Simulation summary

Q: What does r2SCAN+rVV10 give for the orthorhombic BaCu2Te2(201) surface in Pnma, orthorhombic?
A: The specific surface energy is 0.59 J m-2.